Simulation summary

We ran LAK on r2SCAN geometries on a Ga atom (bonded to 4 O; to 5 O without the defect; 3.43 Å from the defect) at an O vacancy holding one H (charge +1; as H on metal; the missing O was bonded to 1 In, 1 Ga and 1 Zn; nearest metals In at 1.7 Å, Ga at 2.1 Å, Zn at 2.2 Å, Zn at 2.8 Å and Ga at 3.0 Å) in non-crystalline InGaZnO$_4$ formed by cooling at 3 kelvin per picosecond (remark: such values missed their lab check; a learned potential made the glass) and found that its NQCC C_Q for Ga-71 is -10.7 MHz.
When the elementary step CH$_3$CHC* + * → CH$_2$CHC* + H* on Mo(321) is calculated with r2SCAN+rVV10//rev-vdW-DF2 (remark: not checked against measurements), the ΔE$_{rxn}$ (species adsorbed separately) is -0.92 eV.